Computed values

Calculations on the ligand redistribution MoO2F2(g) + AlI3(g) → MoO2FI(g) + AlFI2(g) with CCSD(T)//ωB97X-D3(BJ) (remark: not checked against measurements) yield a ΔrH(298 K) of -45.1 kJ mol⁻¹. Calculations on the gas-phase abstraction Ru(cymene)(chd) + H → Ru(cyclo[C(CH(CH3)2)CHCHC(CH2)CHCH])(chd) + H2 (chd: 1,3-cyclohexadiene, cymene: p-cymene) with ωB97M-V//ωB97X-D3(BJ) (remark: this method missed its lab check on transition metals' reaction enthalpies) yield a ΔrH(298 K) of -46.3 kJ mol⁻¹, a ΔrG(100 °C, 1 bar) of -53.1 kJ mol⁻¹, a ΔrG(200 °C, 1 bar) of -55.1 kJ mol⁻¹, a ΔrG(300 °C, 1 bar) of -57.2 kJ mol⁻¹ and a ΔrG(400 °C, 1 bar) of -59.4 kJ mol⁻¹. With r²SCAN+rVV10//PBE0-D3(BJ), we obtain for the gas-phase reaction NHCHCHNH → NHCHCNH + H (remark: not checked against measurements) a ΔrH(298 K) of 363.3 kJ mol⁻¹. Calculations on the gas-phase protolysis Co(tmeda)Cl2 + HCOOH → Co(tmeda)(HCOO)Cl + HCl (tmeda: tetramethylethylenediamine) with PBE0-D3(BJ)//ωB97X-D3(BJ) (remark: the same calculation in ωB97M-V missed its lab check on transition metals' reaction enthalpies) yield a ΔrH(298 K) of 33.3 kJ mol⁻¹. With ωB97M-V//PBE0-D3(BJ), we obtain for the gas-phase reaction Nb(NtBu)(NMe2)3 → Nb(NtBu)H(NMe2)2 + MeN=CH2 (remark: not checked against measurements) a ΔH_rxn at 298 K of 177.4 kJ mol⁻¹, a reaction Gibbs free energy at 298 K and 1 bar of 122 kJ mol⁻¹, a reaction Gibbs free energy at 500 K and 1 bar of 82 kJ mol⁻¹ and a reaction Gibbs free energy at 700 K and 1 bar of 43 kJ mol⁻¹. With r²SCAN-D4//PBE0-D3(BJ), we obtain for the gas-phase reaction TiCp2Me2 + H2 → TiCp2HMe + CH4 (remark: not checked against measurements) a ΔH_rxn at 298 K of -43.3 kJ mol⁻¹. Calculations on the gas-phase reaction Ir(MeCp)(chd) + HF → IrF(chd) + MeCpH (chd: 1,3-cyclohexadiene) with ωB97M-V//PBE0-D3(BJ) (remark: not checked against measurements) yield a ΔH_rxn at 298 K of 184.0 kJ mol⁻¹, a reaction Gibbs free energy at 298 K and 1 bar of 167 kJ mol⁻¹, a reaction Gibbs free energy at 500 K and 1 bar of 156 kJ mol⁻¹ and a reaction Gibbs free energy at 700 K and 1 bar of 145 kJ mol⁻¹. Calculations on the gas-phase reaction Si(CH3)2(N(CH3)2)2 + Si(O)(OSiH3)2 → Si(CH3)2(N(CH3)2)(OSi(OSiH3)2(N(CH3)2)) (second reactant: a molecular model of a silanone, which is an Si=O; surface modeled: silica) with r²SCAN-D4//ωB97X-D3(BJ) (remark: not checked against measurements) yield a ΔrH(298 K) of -335.6 kJ mol⁻¹. With r²SCAN+rVV10//PBE0-D3(BJ), we obtain for the gas-phase reaction Al(EtCp)I2 → AlHI2 + cyclo[C(CHCH3)CHCHCHCH] (remark: not checked against measurements) a ΔrH(298 K) of 195.4 kJ mol⁻¹. With CCSD(T)//PBE0-D3(BJ), we obtain for the gas-phase reaction Al(iPr-amd)I2 → AlI2 + iPr-amd (iPr-amd: N,N'-diisopropylacetamidinate) (remark: not checked against measurements) a ΔrH(298 K) of 518.0 kJ mol⁻¹. Calculations on the gas-phase reaction cyclo[CH(CH2CH3)CH2CH2CH2CH2CH2] → cyclo[CH(CH2)CH2CH2CH2CH2CH2] + CH3 with ωB97M(2)//PBE0-D3(BJ) (remark: not checked against measurements) yield a ΔrH(298 K) of 378.5 kJ mol⁻¹. With rev-vdW-DF2//PBE0-D3(BJ), we obtain for the gas-phase reaction CH3CH2CH2CH2CH3 → CH3CH2CH2 + C2H5 a ΔrH(298 K) of 356.4 kJ mol⁻¹. With PBE0-D3(BJ)//ωB97X-D3(BJ), we obtain for the gas-phase reaction SiH2I2 + N2H4 → SiH2INHNH2 + HI a ΔrH(298 K) of 16.8 kJ mol⁻¹. Calculations on the gas-phase reaction Ta(OEt)5 + SiH4 → TaH(OEt)4 + SiH3(OEt) with CCSD(T)//PBE0-D3(BJ) (remark: not checked against measurements) yield a ΔH_rxn at 298 K of 55.4 kJ mol⁻¹. With PBE0-D3(BJ)//ωB97X-D3(BJ), we obtain for the ligand redistribution TaBr5(g) + BH3(g) → TaHBr4(g) + BH2Br(g) (remark: not checked against measurements) a ΔrH(298 K) of 22.0 kJ mol⁻¹. Calculations on the ligand redistribution HfCl4(g) + AlI3(g) → HfCl3I(g) + AlClI2(g) with PBE0-D3(BJ)//ωB97X-D3(BJ) (remark: not checked against measurements) yield a ΔrH(298 K) of 7.5 kJ mol⁻¹. With ωB97M(2)//PBE0-D3(BJ), we obtain for the gas-phase reaction AlH2(EtCp) → AlH2(cyclo[C(CH2)CHCHCHCH]) + CH3 (remark: not checked against measurements) a ΔrH(298 K) of 328.7 kJ mol⁻¹. Calculations on the gas-phase reaction TiH(OiPr)3 → Ti(OiPr)2 + iPrOH with ωB97M(2)//PBE0-D3(BJ) (remark: not checked against measurements) yield a ΔH_rxn at 298 K of 279.0 kJ mol⁻¹. With PW6B95-D3(BJ)//ωB97X-D3(BJ), we obtain for the gas-phase ligand exchange Ir(CH2CHCHCH2)Cp + AlH3 → IrH(CH2CHCHCH2) + AlH2Cp (remark: not checked against measurements) a ΔrH(298 K) of 153.7 kJ mol⁻¹. Calculations on the gas-phase reaction Al(dmap)(CH3)2 → Al(dmap) + C2H6 (dmap: 1-dimethylamino-2-propoxide) with r²SCAN-D4//PBE0-D3(BJ) (remark: not checked against measurements) yield a ΔrH(298 K) of 184.4 kJ mol⁻¹. Calculations on the vapor-phase abstraction reaction of Pt(CH3)2(CO)2 with hydrogen atoms producing Pt(CH2)(CH3)(CO)2 and H2 with r²SCAN-D4//ωB97X-D3(BJ) (remark: the same calculation in ωB97M-V missed its lab check on transition metals' reaction enthalpies) yield a ΔrH(298 K) of -41.6 kJ mol⁻¹. Calculations on the gas-phase reaction Hf(OEt)4 + H2S → Hf(OEt)3(SH) + EtOH with ωB97M(2)//PBE0-D3(BJ) (remark: not checked against measurements) yield a ΔH_rxn at 298 K of 33.2 kJ mol⁻¹. With ωB97M(2)//PBE0-D3(BJ), we obtain for the gas-phase reaction WCl4 + NH3 → WCl3(NH2) + HCl (remark: not checked against measurements) a ΔH_rxn at 298 K of 39.8 kJ mol⁻¹. With PBE0-D3(BJ), we obtain for the gas-phase reaction SnH3Br → SnH2 + HBr (remark: not checked against measurements) a ΔH_rxn at 298 K of 181.1 kJ mol⁻¹ and a reaction entropy at 298 K and 1 bar of 140 J/(mol K). With PBE0-D3(BJ), we obtain for the gas-phase reaction TaF4(NEtMe) → TaHF4 + MeN=CHMe (remark: not checked against measurements) a ΔH_rxn at 298 K of 202.7 kJ mol⁻¹ and a reaction entropy at 298 K and 1 bar of 165 J/(mol K). Calculations on the gas-phase reaction of Ru(CO)4 with HCl giving the oxidative-addition product RuHCl(CO)4 with PW6B95-D3(BJ)//ωB97X-D3(BJ) (remark: the same calculation in ωB97M-V missed its lab check on transition metals' reaction enthalpies) yield a ΔrH(298 K) of -121.4 kJ mol⁻¹. With ωB97M-V//PBE0-D3(BJ), we obtain for the gas-phase reaction Y(EtCp)3 + NH3 → Y(EtCp)2(NH2) + EtCpH (remark: not checked against measurements) a ΔH_rxn at 298 K of 89.2 kJ mol⁻¹, a reaction Gibbs free energy at 298 K and 1 bar of 72 kJ mol⁻¹, a reaction Gibbs free energy at 500 K and 1 bar of 60 kJ mol⁻¹ and a reaction Gibbs free energy at 700 K and 1 bar of 47 kJ mol⁻¹. With r²SCAN+rVV10//PBE0-D3(BJ), we obtain for the gas-phase reaction C6H6 → cyclo[CCHCHCHCHCH] + H a ΔrH(298 K) of 447.8 kJ mol⁻¹. Calculations on the gas-phase oxidative addition WCp2 + SiH2Cl2 → WH(SiHCl2)Cp2 with PBE0-D3(BJ)//ωB97X-D3(BJ) (remark: the same calculation in ωB97M-V missed its lab check on transition metals' reaction enthalpies; strong spin-orbit coupling is left out) yield a ΔrH(298 K) of -235.5 kJ mol⁻¹. Calculations on the gas-phase reaction AlH2(N(CH3)2) → AlH3 + CH3NCH2 with r²SCAN+rVV10//PBE0-D3(BJ) (remark: the same calculation in ωB97M-V missed its lab check) yield a ΔrH(298 K) of 201.0 kJ mol⁻¹. Calculations on the gas-phase reaction WH2Cp2 → WH2Cp + Cp with PBE0-D3(BJ) (remark: not checked against measurements; a ground state's spin is unsure) yield a ΔrH(298 K) of 524.1 kJ mol⁻¹ and a reaction entropy at 298 K and 1 bar of 245 J/(mol K). With r²SCAN+rVV10//PBE0-D3(BJ), we obtain for the gas-phase reaction CH3C(CH2)NC(CH3)NCCH2 → CH3C(CH2)NCCH3 + CH2CN (remark: not checked against measurements) a ΔrH(298 K) of 224.9 kJ mol⁻¹.